Computed values

Within r2SCAN+rVV10, antipolar orthorhombic (Pbca) ZrO2 with La on 3.12% of the cation sites and V on 3.12% of the cation sites (stress-free, one quasi-random Zr30LaVO64 cell) is found to have an average Bader charge of La of 2.15 e, an average Bader charge of Zr of 2.69 e, an average Bader charge of V of 2.33 e and an average Bader charge of O of -1.33 e.